compound	system	functional	remark	result
free-standing (001) slab of polar orthorhombic (Pca21) ZrO2 with 6 cation layers	polar axis [001], O → N on the + face and O → F on the − face, 1 each per 27 Å²	r²SCAN+rVV10	not checked against measurements; rough, as the bare film leaves this phase	energy change from the bare film (per pair of charges put on the faces, taking up HF and NH3 and giving off H2O, negative if favorable) 1.771 eV
a free-standing (111) film of 5 cation layers cut from rhombohedral (R3) HfO2	indexed on a 5.1 × 5.1 × 5.1 Å cell, 1×2 cell, with 1 × (O²⁻ added on the positive face and O²⁻ taken off on the negative face) per 88 Å² cell, faces named by its polarization as cut	r²SCAN on r²SCAN+rVV10 geometries	not checked against measurements; the film left that phase as it relaxed, and what it became depends on the search; rough, as the bare film leaves this phase	energy change ΔE on adding charges to the faces of the bare film, per pair (negative if exothermic) -0.905 eV